Calculated properties

W diffusion along the coincidence interface of Ru(0001) with N-terminated TiN(111) (matched at 16:13 surface cells, rotated by 13.9°, TiN strained by 0.3% and 0.3%) was studied in GGA-PBEsol (remark: the same calculation in r2SCAN missed its lab check; an idealized interface), where its migration barrier of the pair of substitutional W and a vacancy on Ru sites (along [2-1-10]) equals 2.93 eV and its migration barrier of the pair of substitutional W and a vacancy on Ru sites (along [01-10]) equals 2.93 eV. A Mo atom (bonded to 6 C, and to 2 Cu of the surface) of intact adsorbed Mo(CO)6 on bare Cu2O(111) (coverage 0.81 per nm²) was studied in PBEsol ΔSCF on r²SCAN+rVV10 geometries (remark: its lab check passed, but had no case like this; another termination may be more stable; the surface is metastable, as it has a lower form; partly dissociated, with a bond stretched by over 18%; includes a rearrangement of the slab; its calibration, in a metal, may not carry over; a bond of the surface opens; less sure, as electrons probably drifted into a level that the hole pulls down; less sure for a transition metal in a compound), where its core-level Mo 3d5/2 binding energy (from the vacuum level of the adsorbate-free surface, calibrated to one measured line) equals 233.74 eV. Within r²SCAN on HSE06 geometries, Si on Hf's site next to Ti on Hf's site in HfSiO4 (space group I41/amd) (charge +1, spin 1/2, about C1 symmetry, nucleus: O with 2 Si at 1.65 to 1.72 Å, 2.68 Å from the atom with the most spin) (remark: in a test radical the isotropic part was over 25% off the all-electron value) is found to have an isotropic ¹⁷O hyperfine coupling a of -6.63 MHz and an axial ¹⁷O hyperfine coupling b (A∥ = a + 2b) of -8.09 MHz. An O atom (neighbours Zn at 1.96 Å (which has 4 O), Zn at 2.00 Å (4 O), In at 2.13 Å (5 O), In at 2.19 Å (5 O)) in amorphous 1:1:4 indium-gallium-zinc oxide (defect-free, melt-quenched sample 5, broadened by 1 eV, energy scale aligned to the experimental peak of ZnO) was studied in r²SCAN with half a core hole (remark: such values missed their lab check; a learned potential made the glass), where its onset of the O K-edge absorption (where the cross-section reaches 0.25 Mb) equals 531.59 eV, its centroid of the O K-edge absorption (over 528 to 548 eV) equals 538.73 eV, its peak energy of the O K-edge absorption (1st of 3 peaks) equals 533.7 eV, its peak energy of the O K-edge absorption (2nd of 3 peaks) equals 538.5 eV and its peak energy of the O K-edge absorption (3rd of 3 peaks) equals 545.7 eV. Within r²SCAN+rVV10, the band of the rock of CH3 bonded to C (mixed with the twist of CH2 bonded to C and Ir; the highest in wavenumber of 3 such; 2 modes per cell) at the reacting site after the step ZnEt* → Zn* + Et* (earlier: ZnEt2 dissociates at its bond to Et) on bare Ir(111) surface (cell area 1.0 nm²) (remark: not checked against measurements; noisy force constants; the product may have lower forms) is found to have an infrared intensity (per cell, field normal to the surface) of 0.1 km/mol. The reaction O-SiHMe2* + H2O → O-SiMe2(OH)* + H2 (co-reactant's ligand exchange; following O-H* + SiH2Me2 → O-SiHMe2* + H2; the grafted Si is bonded to one O of the surface) on (101) surface of α-cristobalite SiO2 with 4.9 Q³ silanols per nm² (1.63 nm² supercell) was studied in r²SCAN+rVV10, where its highest occupied level of the slab (after the step, with any gaseous product gone, relative to vacuum) equals -7.53 eV, its lowest unoccupied level of the slab (after the step, with any gaseous product gone, relative to vacuum) equals -1.38 eV and its change in the cell's outward dipole (after the step, with any gaseous product gone, from the surface before the step) equals 0.04 e Å. Within LAK on r²SCAN geometries, an O vacancy holding one H (charge 0; as H on metal; the missing O was bonded to 1 In, 1 Ga and 1 Zn; nearest metals Ga at 1.7 Å, Zn at 1.9 Å, In at 2.5 Å, In at 3.7 Å and In at 3.9 Å) in amorphous 2:1:1 indium-gallium-zinc oxide (remark: not checked against measurements; a learned potential made the glass; it may ionize in a larger cell; this form is never the stable one in HSE06) is found to have a standard deviation of the whole ESR pattern from In, Ga and H hyperfine splittings of 787.5 mT, a standard deviation of the whole ESR pattern from In, Ga and H hyperfine splittings (without the nucleus that adds most) of 20.7 mT and a participation ratio of the spin (as a share of a cell of about 170 atoms) of 0.024. single V atom on freestanding 1H-WS2 monolayer with two adjacent S column vacancies (four S atoms missing) was studied in HSE06+rVV10 on r²SCAN+rVV10 geometries (remark: not checked against measurements; leaving the opening costs more), where its barrier to pass through the sheet from where it lands equals 2.14 eV. The reaction Ga(C2H5)3(g) → Ga(C2H5)2* + C2H5* (dissociative adsorption; Ga(C2H5)2 goes to the P atom and C2H5 to the In atom) at two bonded surface atoms (bare In and bare P) on clean (111)A surface of InP with 2×2 reconstruction (1.80 nm² surface cell) was studied in transition-state theory on r²SCAN+rVV10 (remark: this method missed its lab check on barriers), where its log10 of the rate constant of crossing the barrier in s⁻¹ (from the adsorbed state, 400 °C) equals 11.0, its log10 of the rate constant of crossing the barrier in s⁻¹ (from the adsorbed state, 550 °C) equals 11.2 and its log10 of the rate constant of crossing the barrier in s⁻¹ (from the adsorbed state, 700 °C) equals 11.3. Within ωB97M-V/SMD//B3LYP-D4, the reaction in which H2O2 in water oxidizes the aluminum–nitrogen bond of the AlN model cluster Al(OH)2(H2O)-NH2 (3 additional explicit water molecules, 1 M etchant, stepwise oxidation) (remark: this method missed its lab check; probably too high, as this functional overestimates saddles with a long O-O bond; includes the metal's uptake of water; the metal may hold too few waters) is found to have a Gibbs energy of the second transition state relative to the separated reactants (N-O forms, Al-N breaks, O-O breaks and H transfer, 25 °C) of 150.7 kJ/mol. Within HSE06 on r²SCAN+rVV10 geometries, layered hexagonal phase of AlN containing beryllium at 25% and germanium at 25% of the cation sites, constrained to stay flat (0 GPa, Al24Be12Ge12N48 quasirandom supercell, single configuration) (remark: not checked against measurements) is found to have an energy relative to the wurtzite phase of 373.9 meV per formula unit. the reaction Si3H8* → SiH3SiH2SiH2* + H* on Co/Si-terminated CoSi(100) precovered with 1.9 (EtCp) per nm² (1.56 nm² cell) was studied in harmonic transition-state theory on optB88-vdW//rev-vdW-DF2 (remark: the same calculation in rev-vdW-DF2 missed its lab check on clean surfaces' barriers; it may split as it lands; the barrier may be too low, as DFT didn't follow the whole path), where its log10 of the forward rate constant in s⁻¹ (200 °C) equals 9.0, its log10 of the forward rate constant in s⁻¹ (300 °C) equals 9.8 and its log10 of the forward rate constant in s⁻¹ (400 °C) equals 10.4. Within PBE0-D3(BJ)/SMD//B3LYP-D4, the oxidative reaction of CH3C(O)OOH with the Si–H bond of SiH2(SiH3)–H (a molecular model of silicon) in aqueous medium (3 additional explicit water molecules, 1 M etchant, single-step oxidation) (remark: this method missed its lab check; the change with temperature is unreliable) is found to have a log10 of the Eyring rate per bond in s⁻¹ (80 °C, 1 mol/L of etchant) of -6.8. Within HSE06-D3(BJ)//r²SCAN+rVV10, the etch step F2(g) → F (on a further Ge and a further Ge) + F (on the site's neighbour Ge), with the surface's Ge-Ge parted (the first reaction of F2 near the Si-Ge back bond of (*Ge)(*GeF)(*Si)SiF) on Si0.5Ge0.5(100)-(2×1), with one F on each dimer atom (near the site: one Ge that starts bonded to Si at 2.39, Ge at 2.44, Ge at 2.44 and Ge at 2.45 Å, 1.22 nm² cell) (remark: r2SCAN+rVV10 missed its lab check on barriers; another bond may react more easily; one random arrangement of the alloy) is found to have an activation barrier (from the adsorbed state) of 0.12 eV, a transition-state energy (relative to the separated reactants) of 0.06 eV, a reverse barrier of 4.43 eV and an overall barrier (largest rise from any state to a later one) of 0.12 eV. Within r²SCAN+rVV10, the reaction Ge-H* + SiH2(NEt2)2 → Ge-SiH2(NEt2)* + HNEt2 (ligand exchange on a hydrogen-ended surface) on Ge(100)-2×1 with both atoms of every dimer capped by a single H (1.28 nm² surface cell) (remark: not checked against measurements; a lower path may exist) is found to have an activation barrier (from the adsorbed state) of 0.60 eV, a transition-state energy (relative to the separated reactants) of -0.03 eV, a reverse barrier (from the adsorbed products) of 0.34 eV and an overall barrier (largest rise from any state to a later one, desorption included) of 0.60 eV. A Cl atom (in Cl3Si; bonded to Si, and to Rh of the surface; one of 2 alike) of the adsorbed product of the step SiCl4 → SiCl3* + Cl* on pristine Rh(111) (coverage 1.01 × 10¹⁴ cm⁻²) was studied in r²SCAN+rVV10 (remark: the product may have lower forms), where its bond length Cl-Si equals 2.15 Å, its bond length Cl-Rh (to the surface) equals 2.52 Å and its height above the adsorbate-free surface's top heavy atom equals 2.6 Å.